Q: What does one-shot HSE06 on r²SCAN+rVV10 orbitals and geometries give for an unsupported 6-cation-layer Hf0.5Zr0.5O2 (001) slab cleaved from the monoclinic P21/c phase (Hf/Zr alternating planes, 2×1 cell, bare surfaces, 1 Zn_Hf and 1 V_O per 53 Å² cell, dopants in the surface cation layer of the face whose vacuum level was lower before doping) (remark: the same calculation in r2SCAN+rVV10 missed its lab check)?
A: The segregation energy from the film's middle (negative if favorable) is -1.840 eV per Zn.